Computed values

F1 Ra1 Se1 (space group C2/m); r²SCAN+rVV10; mean atoms-in-molecules (AIM) charge on Ra 1.62 e; mean atoms-in-molecules (AIM) charge on Se -0.75 e; mean atoms-in-molecules (AIM) charge on F -0.88 e
Ca5 Cu2 O12 Rh2 (space group P1); r²SCAN+U; mean atoms-in-molecules (AIM) charge on Ca 1.60 e; mean atoms-in-molecules (AIM) charge on Cu 1.10 e; mean atoms-in-molecules (AIM) charge on Rh 1.74 e; mean atoms-in-molecules (AIM) charge on O -1.14 e
Ag2 Br8 Np1 Pb1 (space group P-1); r²SCAN+U; mean atoms-in-molecules (AIM) charge on Ag 0.51 e; mean atoms-in-molecules (AIM) charge on Pb 1.22 e; mean atoms-in-molecules (AIM) charge on Np 2.16 e; mean atoms-in-molecules (AIM) charge on Br -0.55 e
Ca3 O5 Si1 (space group P63mc); DFT-r2SCAN; mean atoms-in-molecules (AIM) charge on Ca 1.58 e; mean atoms-in-molecules (AIM) charge on Si 3.30 e; mean atoms-in-molecules (AIM) charge on O -1.61 e